r2SCAN+rVV10 run on short-circuited Mo(110)/Hf₀.₅Zr₀.₅O₂(001)/Mo(110) capacitor with a polar Pca2_1 film, 8 cation planes thick, ordered alloy, bcc Mo strained to fit the film, abrupt single-domain model, polarization counted from cubic fluorite, polarized from bottom to top, with one O moved from the film's outermost layer into the electrode at the bottom interface, one per 79 Å², neutral cell, planes counted from the interface that the polarization points away from (remark: not checked against measurements) finished: density of states at the Fermi level in cation plane 3 = 0.00034 per eV per cation